According to r2SCAN-L, Sn substituting for In (next to 4 In and 8 Ti) in Ti5In3 [Cmmm] (1 in 12) has an average DOS within approximately ±0.4 eV of the Fermi level of 1.218 states/eV per atom. At the r2SCAN+SOC level, a substitutional Na impurity at the Hf site in Co2HfSi2 (cobalt hafnium silicide) [#139] (on 1 of 5 sublattice sites) shows an average DOS within approximately ±0.4 eV of the Fermi level of 0.441 states/eV per atom. At the DFT-LDA level, a substitutional Mg impurity at the Ag site (next to 9 Ag and 3 Ru) in intermetallic RuCoAg2 [#164] (dopant: Mg, 25%) shows an average DOS within approximately ±0.4 eV of the Fermi level of 1.025 states/eV per atom, a spin polarization near the Fermi level of -23.09 %, a total spin magnetic moment of the cell of 3.146 Bohr magnetons and a largest atomic spin magnetic moment of 1.743 Bohr magnetons. At the GAM level, a substitutional Zr impurity at the W site (next to 4 Ag, 4 Al and 4 Cu) in intermetallic W2Ag2CuAl3 [#99] (on 1 of 8 sublattice sites) shows an average DOS within approximately ±0.4 eV of the Fermi level of 0.633 states/eV per atom. At the GGA-PBEsol level, neutral interstitial O in Ba2TiNbO6 (barium titanium niobium oxide) [#123] (periodic cell with 30 atoms) shows an average DOS within approximately ±0.4 eV of the Fermi level of 0.126 states/eV per atom. At the r²SCAN level, a substitutional Pd impurity at the Fe site in D019 Fe3Ga (on 1 of 18 sublattice sites) shows an average DOS within approximately ±0.4 eV of the Fermi level of 0.587 states/eV per atom, a spin polarization near the Fermi level of -41.99 %, a total spin magnetic moment of the cell of 43.49 Bohr magnetons and a largest atomic spin magnetic moment of 2.771 Bohr magnetons. According to r²SCAN, Nb substituting for Mo in MoIr3 [P63/mmc] (25% Nb) has an average DOS within approximately ±0.4 eV of the Fermi level of 0.543 states/eV per atom. At the GGA-PBEsol level, Na substituting for Ca in Ca2Pd3AuAl4 [P-4m2] (1 in 8) shows an average DOS within approximately ±0.4 eV of the Fermi level of 0.477 states/eV per atom. At the BLYP level, intermetallic FeIrPt6 [#12] shows an average DOS within approximately ±0.4 eV of the Fermi level of 0.943 states/eV per atom, a spin polarization near the Fermi level of 2.14 % and a largest atomic spin magnetic moment of 3.120 Bohr magnetons. At the r²SCAN level, a neutral As-on-Au antisite defect in SrAuAs (strontium gold arsenide) [#187] (periodic cell with 24 atoms) shows an average DOS within approximately ±0.4 eV of the Fermi level of 0.188 states/eV per atom. At the HSE03 level, the neutral Pd vacancy (4-fold site) in La2Pd3AgP4 (lanthanum palladium silver phosphide) [#115] (periodic cell with 40 atoms) shows an average DOS within approximately ±0.4 eV of the Fermi level of 0.269 states/eV per atom. According to HSE, Zn substituting for Pt in PtNi2Cu5 [Pbam] (1 in 4) has an average DOS within approximately ±0.4 eV of the Fermi level of 0.348 states/eV per atom. According to r²SCAN, intermetallic CoMn [#221] has an average DOS within approximately ±0.4 eV of the Fermi level of 0.759 states/eV per atom, a spin polarization near the Fermi level of 69.74 % and a largest atomic spin magnetic moment of 3.092 Bohr magnetons. According to optB88-vdW, a neutral Al vacancy in NbAlC [P4/nmm] (48-atom cell) has an average DOS within approximately ±0.4 eV of the Fermi level of 0.444 states/eV per atom. At the DFT-LDA level, Cl substituting for O in AgCd2GaO4 [I-42m] (1 in 16) shows an average DOS within approximately ±0.4 eV of the Fermi level of 0.053 states/eV per atom. According to HSE, the neutral Pd vacancy (site 2 of 2) in intermetallic ZrPd6Zn [#123] (periodic cell with 32 atoms) has an average DOS within approximately ±0.4 eV of the Fermi level of 0.330 states/eV per atom.